o-HfO2 in Pca21, No. 29, Al_Hf-Ta_Hf associate, charge -1, spin 1/2, about C1 symmetry, nucleus: O with 1 Ta at 2.11 Å and 3 Hf at 2.12 to 2.26 Å, 2.11 Å from the atom with the most spin | PBEsol on HSE06 geometries (remark: the electron may be partly the host's own; the sign means little, as η is near 1) | ¹⁷O quadrupole coupling constant: -0.92 MHz
H2* dissociation to 2 H* on C2H5/Ru(0001) at a coverage of 5.9 C2H5/nm², 1.02 nm² cell | harmonic transition-state theory on RPBE//rev-vdW-DF2 (remark: no saddle, as the path falls straight to the products) | log10(k_rev/s⁻¹) at 300 °C, per site at unit coverages: 4.6
(0001) surface of β-Si3N4 bearing 6.0 NH2 and 6.0 NH per square nanometer, gain peak (mostly the N-H stretch of hydrogen-bonded NH bonded to two Si) in the infrared difference spectrum (after less before, reacting groups only, field normal to the surface, 20 cm-1 line width) of the step N-H* + B2H6 → N-B2H5* + H2, 1.5 nm² cell | r²SCAN+rVV10 (remark: such values missed their lab check in r2SCAN+rVV10; the product may have lower forms) | vibrational frequency in the harmonic approximation: 3305 cm⁻¹
interstitial F in amorphous In-Zn oxide (In:Zn = 1:3) | hybrid DFT (HSE06) (remark: a learned potential made the glass; not checked against measurements; a lower hop is often missed; one hop doesn't show how mobile it is) | standard deviation over sites of the lowest single-hop barrier for F migration, charge -1: 0.38 eV
the gas-phase protolysis Nb(CH3O)2Cl3 + CH3OH → Nb(CH3O)3Cl2 + HCl | r²SCAN-D4//ωB97X-D3(BJ) (remark: the same calculation in ωB97M-V missed its lab check on transition metals' reaction enthalpies) | enthalpy of reaction at 298 K: -6.8 kJ/mol
amorphous gallium zinc oxide with an atomic Ga:Zn ratio of 5:1, Ga atom (bonded to 5 O; 2.43 Å from the defect) at interstitial H (charge +1; as a hydroxyl; nearest metals Ga at 2.4 Å, Ga at 2.4 Å, Ga at 2.4 Å, Ga at 2.5 Å and Ga at 2.9 Å) | DFT (r2SCAN) (remark: not checked against measurements; a learned potential made the glass; without the cell's charged background, about 0.2 eV higher per unit of positive charge; with the core hole its sign may differ) | initial-state gallium 1s core-electron binding energy minus its mean value in the film without defects: 0.25 eV | Ga 1s binding energy shift without final-state effects, relative to the same atom in the absence of the defect: 0.25 eV
single H atom with free-standing graphene containing a 21.8° tilt boundary of 5- and 7-membered rings | RPBE-D3(0) on r²SCAN+rVV10 geometries (remark: r2SCAN+rVV10 missed the one such barrier measured; bonds of the sheet break open; the atom probably desorbs more easily than it passes; partly strain, at r2SCAN+rVV10's lattice constant) | activation energy for crossing the sheet from the site where it lands: 2.91 eV
Ga/graphene (single adatom) | transition-state theory on r²SCAN+rVV10 (remark: this method missed its lab check on barriers) | adatom hop rate per path along the easy diffusion direction at 25 °C: 2.9e+10 s⁻¹ | adatom hop rate per path along the easy diffusion direction at 100 °C: 6.5e+10 s⁻¹